DFT results

the aqueous cleavage of the Ge-Ge bond of Ge(GeH3)3-GeH3 (a cluster model of germanium) by F⁻ with NH4⁺, 3 further explicit waters, etchant at 1 mol/L, its parts already together, direct path with no adduct / ωB97M-V/SMD//B3LYP-D4 (remark: this method missed its lab check; no saddle was found, so a constrained structure stands in for it) / TS1 Gibbs energy minus the sum of the isolated reactant Gibbs energies (Ge-F formation, Ge-Ge scission, T = 25 °C): 147.4 kJ mol⁻¹
α-cristobalite SiO$_{2}$(101) surface with 4.9 single silanol groups per nm², loss peak (mostly the antisymmetric C-H stretch of CH3 bonded to N; the higher in wavenumber of 2 such) in the infrared difference spectrum (after less before, reacting groups only, field normal to the surface, 20 cm-1 line width) of the step O-Hf(C5H5)(NMe2)(OH)* + H2O → O-Hf(C5H5)(OH)2* + HNMe2 (earlier: HfCp(NMe2)3 binds at O-H and loses NMe2 as HNMe2, then H2O replaces the grafted group's NMe2 with OH, releasing HNMe2), cell covering 1.6 square nanometres / r2SCAN+rVV10 (remark: not checked against measurements; the product may have lower forms) / decrease in IR intensity per cell (single-line equivalent, matched by peak height): 2.0 km/mol
CdTe in F$\bar{4}$3m, H_i at the Cd-terminated core of the 30° Shockley partial, Burgers vector 1/6⟨112⟩, line along ⟨110⟩, glide plane (111), core structure: glide set, unreconstructed, one defect per 18.5 Å of line / dielectric-dependent r2SCAN hybrid on r2SCAN geometries (remark: the same calculation in r2SCAN missed its lab check in Si; includes the potential of a charged line, which depends on the cell) / dislocation binding energy with the Fermi level at the middle of the band gap, positive if attractive, defect charge +1 in the bulk and -1 at the dislocation core: 0.78 eV
breaking of the silicon–silicon bond in SiH$_{2}$F-SiH$_{3}$ (a molecular model of silicon) by the F⁻ anion with the NH$_{4}$⁺ cation in water, associative reaction path, 1 M etchant as a preformed complex, 3 added explicit waters / ωB97M-V/SMD//B3LYP-D4 (remark: this method missed its lab check) / gas-phase electronic contribution to the activation free energy at 25 °C: 135.6 kJ mol⁻¹ / implicit-solvent correction to the activation free energy at 25 °C: -58.7 kJ mol⁻¹ / ZPE part of the Gibbs barrier (25 °C): -8.4 kJ mol⁻¹ / thermal enthalpy contribution to the Gibbs free energy of activation at 25 °C: 1.8 kJ mol⁻¹ / −TΔS contribution to ΔG‡ at 25 °C: -6.2 kJ mol⁻¹
Ag in Fm$\bar{3}$m, freestanding (111) thin film (t = 0.71 nm), 3 atomic planes, ordered array of 6.9 O adatoms per nm² on the upper surface / PBEsol on rescaled r2SCAN geometries / maximum magnetic moment per atomic site: 0.35 μB / min. on-site moment μ$_{min}$ (negative if antiparallel to μ$_{max}$): 0.00 μB / signed sum of atomic magnetic moments in the 7-atom cell: 0.52 μB
W in Im$\bar{3}$m, O–O interstitial–interstitial complex, periodic simulation cell of 108 sites / PBEsol on rescaled r2SCAN geometries (remark: not checked against measurements; the interaction reaches far, so further shells and periodic images may matter) / binding energy E$_{b}$ in the most energetically favorable arrangement identified (positive values indicate attraction): 1.252 eV
non-crystalline Al$_{3}$O$_{3}$N, reaction Al-N + H2 → Al-H + H-N of one molecule with one Al-N bond, at one 1.93 Å bond picked for a low product, with the attacked Al bonded to 2 O and 2 N, and the leaving N to 4 Al at angles of 100°, 107° and 107° to the bond, in the product / r2SCAN+rVV10 (remark: a learned potential made the glass; other bonds change too) / Bader charge on Al at the site of attack: 2.42 e / atoms-in-molecules (AIM) net charge of the leaving nitrogen: -1.95 e / atoms-in-molecules (AIM) net charge of the molecule's attacking hydrogen: -0.80 e / Bader charge of the transferred hydrogen: 0.35 e
the aqueous equilibrium [Ge(OH)5]⁻ + C6H5NO2 ⇌ [Ge(C6H4NO2)(OH)4]⁻ + H2O, ligand, in any protonation state: picolinate / PBE0-D3(BJ)/SMD//B3LYP-D4 with 12 explicit outer waters (remark: not checked against measurements, and ωB97M-V/SMD's mean absolute error on binding constants is 2.5 log units) / log K$_{eq}$ at 25 °C: 5.9
BH$_{3}$* → BH$_{2}$* + H* on Mo(321) precovered with 6.3 I/nm², 1.11 nm² of surface per periodic cell / RPBE//rev-vdW-DF2 / activation energy from the adsorbed reactant: 0.42 eV / E$_{a}$,rev (from separately adsorbed products): 0.80 eV / ΔE$_{TS}$ relative to the clean surface (gas-phase reference for both): 1.06 eV
θ-Al$_{2}$O$_{3}$, silicon-for-aluminum substitution, Al sublattice position coordinated by 4 O atoms, mean separation 1.77 Å, total spin magnetization 1 μB (charge state 0), 0 μB (charge state -1) / DD-r2SCAN (remark: one charge is never the lowest (negative U); a lower electronic state was found; such values missed their lab check) / vertical photoionisation energy for electron release from charge state -1: 3.18 eV / photon energy of vertical emission on hole capture at charge -1, if radiative: 5.47 eV
the aqueous cleavage of the Si-O bond of Si(OH)3-OC(O)CH3 (a cluster model of deposited SiO2) by F⁻, 3 further explicit waters, etchant at 1 mol/L, associative path / LC-ωPBE-D3(BJ)/SMD//B3LYP-D4 (remark: this method missed its lab check) / Gibbs energy of activation at 25 °C taken as the largest increase from the reactants or any preceding minimum: 35.7 kJ mol⁻¹ / log10 of the pseudo-first-order Eyring rate constant per bond in s⁻¹ at 25 °C and 1 mol/L etchant: 6.5
baddeleyite (ZrO$_{2}$), silicon-for-zirconium substitution complexed with an oxygen-site vacancy, charge -1, spin 1/2, on the O site with 3 Zr at a mean 2.09 Å, about C1 symmetry, nucleus: Zr with 7 O at 2.04 to 2.29 Å, 3.41 Å from the atom with the most spin / HSE06 (remark: the isotropic part is numerically unsure by about 3 MHz; the isotropic part lacks core polarization) / isotropic component of the ⁹¹Zr hyperfine tensor: -9.80 MHz